Computed values

Compound & System & Functional & Remark & Result \\
\hline
an O vacancy with added 2 H near the interface of amorphous La2O3 on amorphous SiO2 & 1.6 Å into the amorphous SiO2 from interface 1 & TASK & one site in one model; a metastable level in HSE06; the passivant doesn't stay bonded at the defect; its depth differs with its charge; the same calculation in HSE06 missed its lab check & +2/+1 CTL referenced to the VBM of amorphous La2O3 3.93 eV \\
H interstitial near the amorphous La2O3/amorphous HfO2 interface & on the a-La2O3 side, 0.1 Å from interface 1, bonds: 1 O at charge +1, 1 Hf and 2 La at charge -1 & TASK & one site in one model; a metastable level in HSE06; the H stays a proton, with its electrons on the stack's own atoms; the same calculation in HSE06 missed its lab check & +1/0 CTL referenced to the VBM of amorphous La2O3 3.76 eV; 0/-1 CTL referenced to the VBM of amorphous La2O3 1.58 eV \\